Q: What does PBEsol give for Ti diffusion along the Σ9 (114)[1-10] symmetric tilt grain boundary in bcc W (remark: the same calculation in r2SCAN missed its lab check)?
A: The solute segregation energy from the preferred site in bulk tungsten (negative for binding) is -0.37 eV.